trigonal CoNiW2As4 [P-3m1], on the lattice of CoNiW2P4 | rMS-RPBEl | electronic density of states near the Fermi level (within about 0.2 eV): 0.282 states/eV per atom
rhombohedral Pb2S3 [R-3m] | r2SCAN+rVV10 | electronic density of states near the Fermi level (within about 0.2 eV): 0.461 states/eV per atom
orthorhombic BaLa2Zn2 [Cmmm], on the lattice of BaCa2Zn2 | PBEsol | electronic density of states near the Fermi level (within about 0.2 eV): 1.762 states/eV per atom
rhombohedral Au3Ag2Sn [R32] | PBEsol | electronic density of states near the Fermi level (within about 0.2 eV): 0.235 states/eV per atom | Drude plasma energy ħω_p averaged over directions: 5.293 eV | Drude plasma frequency for light polarized in the basal plane: 5.444 eV | c-axis Drude plasma frequency: 4.978 eV | direction-averaged ρλ: 16.45 10⁻¹⁶ Ω m² | ρλ figure of merit for basal-plane transport: 14.84 10⁻¹⁶ Ω m²
orthorhombic MnFe2 [Cmcm], +2.4% biaxial strain in the (100) plane | LDA | electronic density of states near the Fermi level (within about 0.2 eV): 1.279 states/eV per atom
cubic BaZn [Pm-3m] | AM05 | electronic density of states near the Fermi level (within about 0.2 eV): 0.759 states/eV per atom | average vF: 6.222 10⁵ m/s
HfV2S4Se2 [P-3m1], on the lattice of HfZr2S4Se2 | rVV10 | electronic density of states near the Fermi level (within about 0.2 eV): 0.745 states/eV per atom | spin polarisation in the vicinity of the Fermi level: 83.95 % | largest single-site spin moment (m_max): 1.349 μB
orthorhombic Y2Au2Ga [Cmmm] | r2SCAN | electronic density of states near the Fermi level (within about 0.2 eV): 0.515 states/eV per atom
orthorhombic TiRhNiCu [Pmmm] | LDA | electronic density of states near the Fermi level (within about 0.2 eV): 0.269 states/eV per atom | average vF: 3.091 10⁵ m/s
trigonal TiZrTaSe6 [P3m1], +1.5% biaxial strain in the (0001) plane | LDA | electronic density of states near the Fermi level (within about 0.2 eV): 0.429 states/eV per atom | energy relative to the unstrained structure: 4.372 meV per atom | mean in-plane normal stress in the tension-positive convention: 2.186 GPa
tetragonal MgHg4O5 [I4/m] | LDA | electronic density of states near the Fermi level (within about 0.2 eV): 0.319 states/eV per atom
hexagonal BaPd2 [P6/mmm] | LDA | electronic density of states near the Fermi level (within about 0.2 eV): 0.218 states/eV per atom | average vF: 4.218 10⁵ m/s | isotropic shear modulus μ (Hill approximation): 26.46 GPa | Young's modulus (Voigt–Reuss–Hill average): 71.08 GPa | c11: 144.6 GPa | c12: 93.01 GPa
WPtCd [P4/nmm] | WC | electronic density of states near the Fermi level (within about 0.2 eV): 0.436 states/eV per atom
trigonal BaLaSn2Ge2 [P-3m1] | SCAN+rVV10 | electronic density of states near the Fermi level (within about 0.2 eV): 0.470 states/eV per atom
LaPt3 [Pm-3m], on the lattice of LaSn3 | WC | electronic density of states near the Fermi level (within about 0.2 eV): 0.929 states/eV per atom
monoclinic SnWS4 [Cm] | optB88-vdW | electronic density of states near the Fermi level (within about 0.2 eV): 0.363 states/eV per atom
cubic Zr6GaSb [Pm-3], on the lattice of Ta6GaSb | PBEsol | electronic density of states near the Fermi level (within about 0.2 eV): 1.233 states/eV per atom
orthorhombic V3B4 [Immm] | WC | electronic density of states near the Fermi level (within about 0.2 eV): 0.408 states/eV per atom
tetragonal NbSi4C5 [I-4m2] | MS2 | electronic density of states near the Fermi level (within about 0.2 eV): 0.276 states/eV per atom
trigonal VNb3C2P2 [P3m1] | PBEsol | electronic density of states near the Fermi level (within about 0.2 eV): 0.380 states/eV per atom | isotropic shear modulus μ (Hill approximation): 153.1 GPa | Young's modulus (Voigt–Reuss–Hill average): 378.9 GPa | c11: 395.9 GPa | c12: 124.3 GPa | c13: 180.6 GPa
orthorhombic Co3Al2Ge [Cmmm] | PBEsol | electronic density of states near the Fermi level (within about 0.2 eV): 0.448 states/eV per atom | spin polarisation in the vicinity of the Fermi level: 47.34 % | isotropic shear modulus μ (Hill approximation): 96.73 GPa | Young's modulus (Voigt–Reuss–Hill average): 249.2 GPa | largest single-site spin moment (m_max): 0.487 μB | isotropic Poisson ratio (VRH): 0.288
delafossite PdCoO2 [R-3m] | HSE06 | electronic density of states near the Fermi level (within about 0.2 eV): 0.078 states/eV per atom
Y2PtTe [R-3m] | r2SCAN | electronic density of states near the Fermi level (within about 0.2 eV): 0.564 states/eV per atom | average vF: 3.428 10⁵ m/s | Drude plasma energy ħω_p averaged over directions: 2.953 eV | Drude plasma frequency for light polarized in the basal plane: 2.698 eV | c-axis Drude plasma frequency: 3.407 eV | direction-averaged ρλ: 24.47 10⁻¹⁶ Ω m²
Ag3BiTe4 [C2/m] | LDA | electronic density of states near the Fermi level (within about 0.2 eV): 0.385 states/eV per atom
tetragonal Hf2MnRh [P4/mmm] | WC | electronic density of states near the Fermi level (within about 0.2 eV): 0.316 states/eV per atom | average vF: 3.788 10⁵ m/s
hexagonal CoB [P6_3/mmc], on the lattice of IrB | HSE06 (remark: doubtful) | electronic density of states near the Fermi level (within about 0.2 eV): 0.163 states/eV per atom | largest single-site spin moment (m_max): 0.000 μB
ScZrCdZn [P4mm] | TM | electronic density of states near the Fermi level (within about 0.2 eV): 0.838 states/eV per atom | average vF: 2.253 10⁵ m/s
orthorhombic PtCd2 [Cmcm] | HISS | electronic density of states near the Fermi level (within about 0.2 eV): 0.265 states/eV per atom
hexagonal BaRh3B2 [P6/mmm] | optB88-vdW | electronic density of states near the Fermi level (within about 0.2 eV): 0.322 states/eV per atom
tetragonal LuY4 [I4/m], on the lattice of LaY4 | rev-vdW-DF2 | electronic density of states near the Fermi level (within about 0.2 eV): 1.657 states/eV per atom
Sr2RhZn [R3m] | HSE06 | electronic density of states near the Fermi level (within about 0.2 eV): 0.623 states/eV per atom
tetragonal RePt8 [I4/mmm] | LDA | electronic density of states near the Fermi level (within about 0.2 eV): 1.251 states/eV per atom